We ran rMS-RPBEl on a Ta$_{\mathrm{Cr}}^{0}$ center in Ta$_{2}$CrFe$_{3}$ in No. 166 (24-atom supercell, elemental reference states) (remark: doubtful: it includes the strain energy of another functional's geometry) and found that its defect formation enthalpy ΔH$_{f}$ is -0.3 eV.

We ran WC on a Mg$_{\mathrm{i}}^{0}$ center in MgFe$_{2}$P$_{2}$O$_{8}$ in No. 1 (26-atom supercell, elemental reference states) (remark: doubtful: it includes the strain energy of another functional's geometry) and found that its defect formation enthalpy ΔH$_{f}$ is -1.6 eV.